r2SCAN+rVV10 predicts that Sc2Pd3Ag (P4mm) (-1% biaxial strain in the (001) plane) has an electronic density of states near the Fermi level (within about 0.2 eV) of 0.569 states/eV per atom.